Calculated properties

- clean Si(111)-2×2 with adatoms, band of the wag of PH2 bonded to Si (one mode per cell) at the reacting site after the step PH3(g) → PH2* + H* (at an adatom and the nearest rest atom (bare Si and bare Si)), 1.5 nm² cell: PBEsol (remark: not checked against measurements; the product may have lower forms; rough, from few k-points) total in-plane IR intensity per cell (both components added) 25 km/mol
- two-atom system of uncharged Mn and Y in free space, lowest electronic state found, relative to the separate atoms: scalar-relativistic LDA (remark: not checked against measurements) V(r = 1.2 Å) 33.49 eV, V(r = 1.3 Å) 18.50 eV, V(r = 1.4 Å) 9.396 eV, V(r = 1.5 Å) 4.090 eV, V(r = 1.6 Å) 0.926 eV, V(r = 1.8 Å) -1.648 eV
- B at the (10-12)[1-210] symmetric tilt grain boundary in hcp Ru, substituting for Ru 2.9 Å from the boundary plane, one solute atom per 0.69 nm²: r2SCAN (remark: this method missed its lab check) solute segregation energy, referenced to an interstitial site in bulk Ru (negative values favour segregation) -0.08 eV
- unpassivated clean AlN(10-10) surface, reaction Mg (adatom) + Al (top layer) → Mg (top layer) + Al (adatom) (an adatom's exchange into the top layer), 1.23 nm² cell: HSE06-D3(BJ)//r2SCAN+rVV10 (remark: not checked against measurements) transition-state energy relative to an intermediate 1.65 eV, reverse activation energy 1.19 eV
- the gas-phase reaction HfCp2Cl2 + cyclo[NHSiH2NHSiH2] → Hf(NHSiH2NHSiH2(cyclo[CHCHCHCHCH]))CpCl2, second reactant: a molecular model of a silazane ring of two Si; surface modeled: silicon nitride: r2SCAN-D4//ωB97X-D3(BJ) (remark: not checked against measurements; the new group bends back onto the metal, which a surface may not allow; a structure keeps a stray imaginary mode) enthalpy of reaction at 298 K -12.2 kJ/mol
- Ge-substituted AlN in the rocksalt structure (cation-site occupancy: 12.5% Ge, 4.17% compensating vacancies), stress-free, one quasi-random Al40Ge6N48 cell: PBEsol (remark: not checked against measurements) cell length a 4.062 angstrom
- amorphous phase of In-Ga-Zn-O with 2:1:2 cation stoichiometry, O atom (bonded to 3 In and 1 Ga; 3.16 Å from the defect) at an O vacancy holding one H (charge -1; as H on metal; the missing O was bonded to 3 In and 1 Ga; nearest metals Ga at 1.6 Å, In at 2.2 Å, In at 2.4 Å, In at 2.5 Å and Ga at 3.4 Å): LAK on r2SCAN geometries (remark: such values missed their lab check; a learned potential made the glass; it may ionize in a larger cell; metals trap two of the electrons, and in HSE06 such forms are almost never as stable as charge +1; includes a lasting rearrangement of the glass) ¹⁷O C_Q -2.45 MHz
- CHNH2 adsorbed on the Co(0001) surface: rev-vdW-DF2 (remark: this method missed its lab check) ΔEf (vs. CH4(g), NH3(g), H2(g)) 1.08 eV
- non-crystalline SiO2 with 4.1 surface OH groups per square nanometer, tetraisopropoxohafnium adsorbed on a full inhibitor layer of acetic acid (bound by AcOH + OH* → C2H3O2* + H2O; 3.4 per nm²), 1.45 nm² cell: transition-state theory on optB88-vdW//r2SCAN+rVV10 (remark: not checked against measurements; one patch of a glass that a learned potential made; the slab has a lower form; with estimated vibrations) Arrhenius activation energy of molecular desorption at 250 °C 1.86 eV, log10 k_des (k_des in s⁻¹) for desorption of the intact molecule at 150 °C 0.9, log10 k_des (k_des in s⁻¹) for desorption of the intact molecule at 250 °C 5.2, log10 k_des (k_des in s⁻¹) for desorption of the intact molecule at 350 °C 8.0
- F interstitial in amorphous In-Ga-Zn-O (In:Ga:Zn = 2:3:1), at a site where it rests at charge -1 as a fluoride ion, with F bonded to In at 2.08 Å, In at 2.14 Å, In at 2.63 Å, Fermi level at the conduction band minimum, against ½F2: HSE06 (relaxed in HSE06) (remark: a learned potential made the glass; not checked against measurements; one site in one model) formation energy in charge state -1 -3.11 eV
- solid Fe(tBu-amd)2, molecular crystal, space group Aea2, 2 formula units per primitive cell: r2SCAN+rVV10//rev-vdW-DF2 (remark: the same calculation in rev-vdW-DF2 missed its lab check on differences between like compounds; melting and decomposition are ignored; a very soft mode may overstate the entropy and pressure) log10 vapour pressure (Pa) at 25 °C -3.6, log10 vapour pressure (Pa) at 50 °C -1.8, log10 vapour pressure (Pa) at 100 °C 1.1, log10 vapour pressure (Pa) at 150 °C 3.3, temperature at which the vapour pressure of the solid reaches 1 Torr 394 K
- the bcc W(110) / δ-Ni2Si(010) junction, listed from the bottom up, matched at 9:2 surface cells, strained by up to 2.1%, each crystal's close-packed rows turned from the last one's by 6°: PBEsol (remark: the same calculation in r2SCAN missed its lab check; an idealized interface) work of adhesion between lower W and upper Ni2Si 4.68 J/m2
- P42/nmc-phase ZrO2 whose cation sites are 6.25% Y and whose O sites are 1.56% vacant, the vacancies compensating the dopant, clamped to the polar phase's (001) plane at -3% biaxial strain, in its own lowest orientation, one quasi-random Zr30Y2O63 cell: r2SCAN (remark: not checked against measurements) mean optical dielectric constant 5.00
- BCl3 on fluorinated r-SnO2(110) with terminal and bridging F densities of 4.7 and 4.7 nm⁻², coverage 0.78 per nm², intact: r2SCAN+rVV10 (remark: not checked against measurements; depends on the slab's thickness; at best metastable, as a reacted form is lower in r2SCAN+rVV10) energy of adsorption, negative when adsorption is favorable -0.42 eV
- monoclinic ZrO2 [P21/c], interstitial H, in the growth that favours it most, with chemical potentials relative to the elements of -0.71 eV for H: r2SCAN with HSE06 band edges (remark: a lower state may be missing; not checked against measurements) energy of formation for net charge +1 with the electron chemical potential at the VBM -1.94 eV, energy of formation for net charge -1 with the electron chemical potential at the VBM 5.88 eV, energy of defect formation with the Fermi level at the gap centre 0.66 eV
- Zn interstitial in a-InGaZnO4, charge +2, mean over cells: r2SCAN+rVV10 on r2SCAN geometries (remark: not checked against measurements; a learned potential made the glass; a lower path may be missing) overall barrier to travel 10 Å from the most stable position 1.92 eV
- clean W(110) surface, inhibitor layer of 1,3-diisopropylimidazol-2-ylidene (bound by IiPr → C9H15N2* + ½ H2), 1.48 nm² cell: RPBE//r2SCAN+rVV10 (remark: r2SCAN+rVV10 missed its lab check on layers' densities and losses) ΔE_rxn per added molecule, 0 → 0.7 nm⁻² -0.90 eV, ΔE_rxn per added molecule, 0.7 → 1.3 nm⁻² -0.52 eV, ΔE_rxn per added molecule, 1.3 → 2 nm⁻² 2.02 eV
- gaseous ZrCl2(NEt2), name: dichloro(diethylamido)zirconium: ωB97X-D3(BJ) net Hirshfeld charge on the Zr atom 0.51 e, minimum Hirshfeld charge on a single Cl atom -0.25 e, maximum Hirshfeld partial charge among the Cl atoms -0.23 e, total Hirshfeld charge of the N(C2H5)2 fragment -0.03 e, integrated spin density on the Zr atom (Hirshfeld partitioning) 0.94, lowest Hirshfeld spin population on a single Cl atom 0.01
- amorphous phase of In-Ga-Zn-O with 2:2:1 cation stoichiometry, O atom (bonded to 2 In and 1 Ga; 3.92 Å from the defect) at interstitial H (charge +1; as a hydroxyl; nearest metals Zn at 2.3 Å, In at 2.5 Å, Zn at 2.6 Å, In at 2.6 Å and In at 2.8 Å): HSE06 on r2SCAN geometries (remark: such values missed their lab check; a learned potential made the glass) ¹⁷O C_Q 6.14 MHz
- sublimation 1/2 Mn2(C8H19N2)2(NEt2)2(s) → MnC12H29N3(g) (C8H19N2 has SMILES CC[N-]C(C)(C)CN(C)C), molecular crystal, space group P-1, 2 formula units per primitive cell: rev-vdW-DF2 (remark: this method missed its lab check on differences between like compounds; the crystal's bond lengths may be wrong, to judge by measurements; this functional's sublimation energies depend on the pseudopotentials) static energy of sublimation ΔE_sub, phonons and molecular vibrations excluded 161.7 kJ/mol, ΔH_subl at 298 K (est., static energy less 2RT) 156.7 kJ/mol
- substrate-free Hf0.5Zr0.5O2 film with a thickness of 5 cation layers, cut parallel to the (111) plane of the polar Pca21 crystal, polar axis c, Hf and Zr in alternate planes, with 1 NH3 taken up on each face per 45 Å² cell: r2SCAN+rVV10 (remark: not checked against measurements; sensitive to the arrangement of H; the k-mesh can miss a band edge) electron affinity χ of the positively poled surface, referenced to the bulk conduction band minimum 0.75 eV, electron affinity of the P− face measured from the bulk EC 2.29 eV
- pristine α-Al2O3(0001), C atom (in C2H5; bonded to 3 H and C; one of 2 alike) of reacted AlEt3 (split into C2H5Al (on O) and 2 × C2H5 (on Al)), coverage 0.73 per nm²: HSE06 ΔSCF on r2SCAN+rVV10 geometries (remark: its lab check passed, but had no case like this; other products may be lower) C 1s XPS peak position on a binding-energy scale zeroed at the adsorbate-free surface's vacuum level and calibrated with one measured line 288.71 eV
- the gas-phase reaction Pt(CO)3(PMe3) → Pt(CO)2(PMe3) + CO: a collision-limit estimate on ωB97M(2)//PBE0-D3(BJ) (remark: not checked against measurements) log10 k∞ (s⁻¹), upper bound, 200 °C 10.8, log10 k∞ (s⁻¹), upper bound, 300 °C 12.1, log10 k∞ (s⁻¹), upper bound, 400 °C 13.1
- a-InGaO (In:Ga = 1:5), Ga atom (neighbours O at 1.84, 1.89, 1.91 and 1.93 Å; nearest metal Ga at 3.13 Å; 4.45 Å from the defect) at an O vacancy (charge +1; the missing O was bonded to 2 In and 2 Ga; nearest metals Ga at 2.1 Å, In at 2.2 Å, In at 2.2 Å, Ga at 2.6 Å and Ga at 3.1 Å): r2SCAN (remark: a learned potential made the glass; this form is never the stable one in HSE06) Ns↑ − Ns↓ in the atom's PAW sphere 0.007 electrons, on-site p spin magnetisation within the PAW radius 0.005 electrons, net spin of d character in the atom's projector augmented-wave sphere 0.001 electrons
- BaNi2Al9 [P6/mmm], r2SCAN structure: PBEsol resistivity–mean free path product for transport along a, constant-λ approximation 19.9 ×10⁻¹⁶ Ω m², (ρ₀λ)_c, constant mean free path 16.3 ×10⁻¹⁶ Ω m², ρλ product (constant mean free path, from the direction-averaged conductivity) 18.6 ×10⁻¹⁶ Ω m²
- Er-substituted wurtzite AlN (8.33% cation-site substitution), stress-free, one quasi-random Al44Er4N48 cell: LDA static dielectric constant in the c-plane, strain-clamped 8.64, static dielectric constant parallel to c at constant strain, ε∥^S 10.51
- TiN(111), with a full layer of O in the places of the next N, and H on one O in three, C atom (in C6H19N2Si, which has no bond to the surface; bonded to 3 H and N; C-N 1.49 Å; one of 3 alike) of reacted SiMe2(NMe2)2 (turned into C6H19N2Si (with H from the slab, with no bond to the surface)), coverage 1.08 per nm²: r2SCAN ΔSCF on r2SCAN+rVV10 geometries (remark: its lab check passed, but had no case like this; an idealized termination; other products may be lower; the hole is probably overscreened in this small cell; a charge-transfer final state, so the main line may lie higher) C 1s core-level binding energy relative to EF (calibrated against one experimental peak) 287.59 eV
- oxygen vacancy in amorphous In–Ga–O (In:Ga = 2:1), 180-atom sample no. 7: DD-PBE0 + transition-state theory with r2SCAN prefactors (remark: a learned potential made the glass; not checked against measurements; corrected for the glass's own relaxation) lg(D / cm² s⁻¹) at 100 °C for q = +2 -19.3, lg(D / cm² s⁻¹) at 200 °C for q = +2 -15.4, lg(D / cm² s⁻¹) at 300 °C for q = +2 -12.8, lg(D / cm² s⁻¹) at 400 °C for q = +2 -11.0
- tetragonal (P42/nmc) Hf0.5Zr0.5O2 with Ga on 3.12% of the cation sites and F on 1.56% of the anion sites, stress-free, one quasi-random Zr16Hf15GaO63F cell: r2SCAN+rVV10 V per cation 33.32 Å3
- cleavage of surface-bound AlI into adsorbed Al and I atoms on the Al-terminated (110) facet of Al3Ti: harmonic transition-state theory on r2SCAN+rVV10//rev-vdW-DF2 (remark: the same calculation in rev-vdW-DF2 missed its lab check on barriers) log10(kf/s⁻¹) at 200 °C 5.8, log10(kf/s⁻¹) at 300 °C 7.0, log10(kf/s⁻¹) at 400 °C 7.8, log10 of the reverse rate constant in s⁻¹ at 300 °C, per site at unit coverages 8.5, log10 of the reaction probability per incident gas molecule at 300 °C 0.0
- Mo(110) with an adatom, reaction Mo* + 5 CO(g) → Mo(CO)5(g) at the added Mo atom (originally bonded to 4 Mo), 1.75 nm² cell: RPBE//r2SCAN+rVV10 (remark: not checked against measurements) overall ΔE per removed atom -3.82 eV
- tungsten carbide [P-6m2], point defect O_i, most stable site, O next to 3 W and 6 C, O taken from H2O with release of H2: r2SCAN+rVV10 on rescaled r2SCAN geometries (remark: not checked against measurements) E_sol (no ZPE) 4.41 eV, impurity solution energy after r2SCAN zero-point correction 4.24 eV